## Pb3ZnSe2Te2 (Amm2)
DFT-HSE06 results
calculated bandgap energy: 0.99 eV

## ScGeSbTe4 (R3m), -1.5% equibiaxial strain in (0001)
DFT (LDA) results
calculated bandgap energy: 0.00 eV

## AgAlO2 (I-42d)
DFT (LDA) results
calculated bandgap energy: 0.52 eV
measured: AgAlO2 (β, cristobalite type): band gap = 2.95 eV

## KVBr5Cl (Imm2)
PBEsol+DMFT results
calculated bandgap energy: 0.35 eV

## Sr2H4Se3S (Cm)
HSE06+D3(BJ) results
calculated bandgap energy: 3.86 eV

## B2 KH, -2.4% equibiaxial strain in (001)
DFT (LDA) results
calculated bandgap energy: 1.91 eV

## Na2ScInCl6 (R3)
B3PW91 results
calculated bandgap energy: 4.30 eV

## Al4AsSb3 (P3m1), +3% uniaxial strain along [0001], other dimensions held
AM05 results
calculated bandgap energy: 0.21 eV

## LaYAg2 (Amm2)
DFT-HSE06 results
calculated bandgap energy: 0.00 eV

## 3R-WS2 (R3m), +2.4% biaxial strain parallel to (0001), zero out-of-plane strain
HSE06+D3(BJ) results
calculated bandgap energy: 1.19 eV
measured: unstrained WS2 (3R, R3m): optical gap = 2.07 eV

## trigonal Ge2Bi2Te5
GW (G0W0@HSE06) results
calculated bandgap energy: 1.01 eV

## Ge3La2S6 (R3m)
HISS results
calculated bandgap energy: 0.00 eV

## NaPt2Se3 (R-3m)
GW (G0W0@HSE06) results
calculated bandgap energy: 1.75 eV

## Na2LiInCl6 (R3)
vdW-DF-cx results
calculated bandgap energy: 3.93 eV

## Mg3CdO4 (C2/m)
mBJ results
calculated bandgap energy: 4.23 eV

## SnGe2SSeTe (Cm)
DFT-HSE06 results
remark: doubtful: it relaxed to a cell whose proportions differ from the given one's by over 8%
calculated bandgap energy: 1.00 eV

## In2Ga2AlP5 (I-4m2)
DFT-HSE06 results
calculated bandgap energy: 2.23 eV

## full-Heusler TiFe2Ge (Fm-3m), on the lattice of TiFe2Si
DFT-PBEsol results
remark: doubtful: the gap is so narrow that the bands may be crossed or inverted
calculated bandgap energy: 0.13 eV

## ZnGa7 (Fm-3m)
DFT-r2SCAN results
calculated bandgap energy: 0.00 eV

## LaZnAl3 (I-4m2), on the lattice of LaZnGa3
DFT-r2SCAN results
calculated bandgap energy: 0.00 eV

## TiP2O6F2 (P-3)
DFT (LDA) results
calculated bandgap energy: 2.94 eV

## BaPdAlSi2 (I4mm)
OFR2 results
calculated bandgap energy: 0.00 eV

## Ba2RhPd (R3m), +1.5% strain applied along the [1-100] axis
optB88-vdW results
calculated bandgap energy: 0.00 eV

## Tl2HgSiSe4 (I-42m)
DFT (LDA) results
calculated bandgap energy: 0.45 eV